Q: What does r2SCAN+rVV10 shifted to the HSE06 gap give for monoclinic C3H9AlCl2OSi (P2_1/c)?
A: The refractive index n for 589 nm light polarised at 26° to the c axis is 1.56, the nb(589 nm) is 1.56 and the refractive index for 589 nm light polarised at an angle of 10° to the a-axis is 1.58.

Task: estimate the r2SCAN+rVV10 shifted to the HSE06 gap result for orthorhombic C18H10N2SSe (Pmn2_1).
Answer: n (E ∥ a, λ = 589 nm) 2.37, nb(589 nm) 2.27 and refractive index along the c axis at 589 nm 1.85

Q: What does r2SCAN shifted to the HSE06 gap give for tetragonal Mg2TeSe (P4/mmm)?
A: The no(589 nm) is 2.79 and the refractive index along the c axis at 589 nm is 2.78.

Task: estimate the r2SCAN shifted to the HSE06 gap result for trigonal BaPdTeO6 (P312).
Answer: no(589 nm) 2.25 and refractive index along the c axis at 589 nm 2.03

Q: What does r2SCAN+rVV10 shifted to the HSE06 gap give for trigonal KLaPuCl6 (P-31c)?
A: The no(589 nm) is 2.43 and the refractive index along the c axis at 589 nm is 1.71.

Task: estimate the r2SCAN shifted to the HSE06 gap result for monoclinic Na3LiCe2O6 (C2/m).
Answer: index of refraction at 589 nm for light polarized perpendicular to the ab-plane 1.84, nb(589 nm) 1.97 and n (E ∥ a, λ = 589 nm) 1.98

Q: What does r2SCAN+rVV10 shifted to the HSE06 gap give for rhombohedral CaSnSe2 (R-3m)?
A: The no(589 nm) is 3.49 and the refractive index along the c axis at 589 nm is 3.41.

Q: What does r2SCAN+U shifted to the HSE06 gap give for triclinic Ni2Mn3Fe(PO4)6 (P1)?
A: The refractive index for 589 nm light polarised at an angle of 49° to the a-axis is 2.03, the refractive index for 589 nm light polarised at an angle of 41° to the a-axis is 2.18 and the 589 nm refractive index along an indicatrix axis inclined at 38° to b is 2.21.

Q: What does r2SCAN+rVV10 shifted to the HSE06 gap give for triclinic C28H34N8O8S2 (P-1)?
A: The 589 nm refractive index along an indicatrix axis inclined at 22° to b is 1.60, the refractive index for 589 nm light polarised at an angle of 33° to the a-axis is 1.76 and the refractive index n for 589 nm light polarised at 31° to the c axis is 2.03.

Task: estimate the r2SCAN shifted to the HSE06 gap + SOC result for KBiCu2Cl6 (R-3).
Answer: no(589 nm) 2.27 and refractive index along the c axis at 589 nm 1.94

Task: estimate the r2SCAN+rVV10 shifted to the HSE06 gap result for triclinic C14H14Cl2FeN3O3 (P-1).
Answer: refractive index for 589 nm light polarised at an angle of 45° to the a-axis 1.62, 589 nm refractive index along an indicatrix axis inclined at 27° to b 1.87 and refractive index n for 589 nm light polarised at 24° to the c axis 1.92

Task: estimate the r2SCAN+U shifted to the HSE06 gap result for monoclinic BaWF7 (P2_1/c).
Answer: refractive index along the c axis at 589 nm 1.62, n (E ∥ a, λ = 589 nm) 1.64 and nb(589 nm) 1.65